r2SCAN+rVV10 gives Zr-doped wurtzite Al0.75Sc0.25N with Zr on 18.8% of cation sites and charge-compensating vacancies on 6.25% of cation sites (zero external stress, random alloy modelled by one Al24Sc12Zr9N48 SQS) an average Bader charge of Al of 2.49 e, an average Bader charge of Zr of 2.32 e, an average Bader charge of Sc of 1.89 e and an average Bader charge of N of -2.16 e. r2SCAN+rVV10 predicts that wurtzite AlN with Lu on 8.33% of the cation sites ((0001) film at -2% biaxial strain, one quasi-random Al44Lu4N48 cell) has an average Bader charge of Al of 2.50 e, an average Bader charge of Lu of 1.92 e and an average Bader charge of N of -2.45 e. r2SCAN+rVV10 gives wurtzite AlN alloyed with In at 33.3% of the cation sites ((0001) film, equibiaxial strain +1%, one SQS realization, cell contents Al32In16N48) an average Bader charge of Al of 2.49 e, an average Bader charge of In of 1.55 e and an average Bader charge of N of -2.18 e. r2SCAN+rVV10 predicts that wurtzite AlN with Si on 6.25% of the cation sites and compensating vacancies on 2.08% of the cation sites ((0001) film at -1% biaxial strain, one quasi-random Al44Si3N48 cell) has an average Bader charge of Al of 2.50 e, an average Bader charge of Si of 3.16 e and an average Bader charge of N of -2.49 e.